Computed values

Ti5Fe4Rh (P4/mmm), (110) surface, 6.2 Å film / PBEsol / work function Φ 4.6 eV
SrTl<sub>3</sub>, (111) thin film, about 8 Å thick / LDA+SOC / work function Φ 3.5 eV
BaPtAl<sub>2</sub> (Cmcm) / r2SCAN / density of states N(E) averaged over approximately E<sub>F</sub> ± 0.2 eV 0.520 states/eV per atom
Ni<sub>3</sub>Al (Pmmn), (001) slab, 12.8 Å film / PBEsol / surface energy 2.2 J/m2
MoNi<sub>4</sub> (I4/m), (101) slab, 11.9 Å film / BEEF-vdW (remark: doubtful: it includes the strain energy of another functional's geometry) / surface energy 2.7 J/m2
RbInP (C2/m), (010) slab, 10.4 Å film / r2SCAN / ionization potential (IP) 2.8 eV
Ti<sub>3</sub>InN (C2/m) / r2SCAN / a 9.873 Å / lattice parameter b 4.148 Å / c 8.098 Å / density 6.029 g/cm^3 / mean distance to the closest neighbouring atom 2.229 Å / β angle of the conventional unit cell 115.2 degrees; vs experiment: Ti3InN (cubic, Pm-3m): density = 6.15 g/cm³ (X-ray density)
Cr<sub>2</sub>NbMoN<sub>4</sub> (P3m1), C at the N position (next to 3 Cr and 3 Nb), 1 in 16 / AM05 (remark: doubtful: it includes the strain energy of another functional's geometry) / ΔE<sub>sub</sub> 1.6 eV